According to MS-PBEl, Mg2HfTaN4 [P2/m] has an electronic DOS in a window of about ±0.2 eV centered on the Fermi energy of 0.193 states/eV per atom.

According to DFT-PBEsol, SiSn [Iba2] has an electronic DOS in a window of about ±0.2 eV centered on the Fermi energy of 0.227 states/eV per atom.